Computed values

Calculations on Fe3Ni3B2 (P21) with r²SCAN yield a shear modulus of 94 GPa and a Young's modulus E of 245 GPa. With r²SCAN, we obtain for TiPt8 (I4/mmm) an incompressibility of 266 GPa. With the study of a defect (r²SCAN, against HSE06's band edges, with one trapped carrier's self-interaction removed), we obtain for Pt on Al's site in Al4TiO8 (C2/m) an energy of formation of the defect with the Fermi energy at the gap centre, in the growth limit that favours it of 0.47 eV. With HSE06, we obtain for La16SnSi23O72 (Cm) a calculated energy band gap of 5.50 eV. Calculations on the (0001) surface of Ta2NbS6 (P-31m) with r²SCAN+rVV10 yield a surface energy γ of 0.21 J/m². Calculations on CuGa2AsTe2 (I-4m2) with r²SCAN+rVV10 yield a net spin moment of 0.00 μ_B/atom. With r²SCAN, we obtain for Sr3(BO3)P (P63/mmc) a net spin moment of 0.00 μ_B/atom. With r²SCAN, we obtain for CaV3O6 (P42/nmc) an elongation of the equilibrium crystal shape of 1.08, a degree of flatness of the equilibrium particle shape of 1, a Wulff area ratio A_{hkl}/A_total for the dominant form of 25 %, a Wulff-averaged surface energy of 1.32 J/m², a formation energy ΔE_f for a 5 nm crystallite of -2.697 eV per atom and an ECS sphericity of 0.97.